We ran r²SCAN on the recoil ejection of HfCl2 from the surface of reconstructed m-HfO2(001) (initially bare) with 2.8 per nm² of O→2 Cl substitutions (whole-group outward normal kick of HfCl2 (shared ligands counted), surface bonds 3 Hf-O + 2 Cl-Hf, Hf depth 2.27 Å below the highest atom, 1.06 nm² cell at 0 K) (remark: not checked against measurements) and found that its neutral HfCl2 removal energy at frozen geometry is 14.94 eV.
When the recoil ejection of F from the surface of Si0.5Ge0.5(100)-(2×1), with one H on each dimer atom, then modified (added HF: 3.3 per nm²) (kick along the outward normal to the F atom, which has 1 F-Si bond to the surface and is outermost, 1.22 nm² cell at 0 K) is calculated with HSE06 on r2SCAN geometries (remark: not checked against measurements), the energy cost of removing a neutral fluorine atom with all atomic positions fixed is 6.57 eV.